Compound, Symmetry, Case, Theory, Result
tetragonal MnNa2Se4Si, P-4, -0.5% (100) biaxial strain, GW (G₀W₀@r2SCAN), computed smallest direct gap 3.162 eV
rhombohedral AlCr2LuO6, R3, -, GGA-PBEsol, mean atomic volume 10.1 Å³ per atom